DFT results

r2SCAN+rVV10 predicts that the removal of one surface atom as Si(g) on N adsorbed on clean Si(100)-p(2×2) with tilted dimers, 1.7 atoms/nm² (in-plane supercell area: 1.18 nm2) (remark: not checked against measurements; a rebuilt layer, which a real surface needn't reach; an upper bound) has a removal energy (at the easiest site found, with any ligands taken from the surface) of 5.31 eV. HSE06//r2SCAN+rVV10 gives the removal of one surface atom as CCl2(g) on initially bare diamond(100), with symmetric dimers (2×1), after adsorbing 19.8 Cl per nm² (1.01 nm² cell) (remark: not checked against measurements; a rebuilt layer, which a real surface needn't reach; an upper bound; r2SCAN+rVV10's magnetism here may be an artefact) a removal energy (at the easiest site found, with any ligands taken from the surface) of 3.95 eV. r2SCAN+rVV10 predicts that the removal of one surface atom as GeCl2(g) on H-terminated Ge(100)-(2×1), one H per dimer atom, with 2.3 HCl per nm² adsorbed (in-plane supercell area: 1.28 nm2) (remark: not checked against measurements; a rebuilt layer, which a real surface needn't reach; an upper bound) has a removal energy (at the easiest site found, with any ligands taken from the surface) of 2.75 eV. rev-vdW-DF2//r2SCAN+rVV10 gives the removal of one surface atom as GaCl3(g) on OH/H-terminated GaN(10-10) (OH on every top Ga, H on every top N) with 8.1 HCl nm⁻² adsorbed (in-plane supercell area: 0.99 nm2) (remark: not checked against measurements; a rebuilt layer, which a real surface needn't reach; an upper bound) a removal energy (at the easiest site found, with any ligands taken from the surface) of 1.65 eV.